DFT results

[r2SCAN+rVV10] ordered Mg0.8Zn0.2Se (space group Cmc2_1): E_form = -1.32 eV per atom
[r2SCAN+rVV10] In2GeS (space group P-4m2): E_form = -0.30 eV per atom